r2SCAN+rVV10 run on NaLiMg4GaAlTe8 in P-42m finished: ΔEf = -0.9 eV/atom
r2SCAN run on HfW7 in C2/m, (201) surface finished: work function = 4.7 eV
r2SCAN run on Pb₂AlNbO₆(210) surface in Fm-3m finished: surface energy σ = 0.9 J/m²
r2SCAN run on La₂CuRhO₆ in P2₁/c finished: highest magnetic moment on any atom = 0.79 Bohr magnetons, volume magnetization μ0M = 0.19 T, energy of the lowest non-ferromagnetic order relative to the ferromagnetic state = 28 meV per magnetic atom
r2SCAN run on PbPr₃Mn₄O₁₂ in Pm finished: average volume per atom = 12 Å3/atom
r2SCAN run on AcAl₄ in Imma finished: volumetric mass density = 4.95 g/cm^3, ΔE vs. competing phases = 109 meV per atom, cohesive energy = 3.82 eV/atom, DOS at EF = 0.37 per eV per atom
r2SCAN run on Fe₅SiB₂ in I4/mcm finished: average volume per atom = 10 Å3/atom
r2SCAN run on Li4Ag11Al in I4/mmm, (100) surface finished: surface energy σ = 0.9 J/m²
HSE06 run on Ba₇CuIr₈F₄₈ in P1 finished: theoretical electronic band gap = 1.0 eV
r2SCAN run on Mo2AlSi in Cmcm finished: average volume per atom = 15 Å3/atom
r2SCAN+rVV10 run on Ba₁₃In₁₄OSe₁₂ in Cm finished: ΔEf = -1.5 eV/atom
r2SCAN run on Si₉O₁₇ in P3₁ finished: volumetric mass density = 2.65 g/cm^3, ΔE vs. competing phases = 38 meV per atom, cohesive energy = 6.40 eV/atom